Q: What does DFT-PBEsol give for Ti2TaNbNi2Ge10 in I4/mmm, #139?
A: The density of electronic states g(E) within roughly 0.4 eV on either side of the Fermi level is 0.504 states/eV per atom, the elastic modulus C11 is 218.0 GPa, the elastic modulus C12 is 68.75 GPa, the elastic modulus C13 is 77.33 GPa, the elastic modulus C33 is 205.2 GPa and the elastic modulus C44 is 49.94 GPa.

Q: What does r2SCAN+rVV10 give for Bi7SbS12 in Pm (remark: doubtful: it includes the strain energy of another functional's geometry)?
A: The heat of formation is -0.48 eV per atom.

Q: What does vdW-DF3-opt1 give for HgAsP in P3m1?
A: The density of electronic states g(E) within roughly 0.2 eV on either side of the Fermi level is 0.064 states/eV per atom, the Voigt–Reuss–Hill shear modulus is 11.27 GPa, the E_Hill is 29.03 GPa, the elastic modulus C11 is 90.43 GPa, the elastic modulus C12 is 19.96 GPa and the elastic modulus C13 is 14.61 GPa.

Task: estimate the TM result for Mg2Ni3Si in R-3m, #166 (-3% uniaxial deformation along [0001]).
Answer: density of electronic states g(E) within roughly 0.2 eV on either side of the Fermi level 0.360 states/eV per atom, energy relative to the unstrained structure 9.483 meV atom⁻¹ and uniaxial stress (+ tensile, − compressive) -7.839 GPa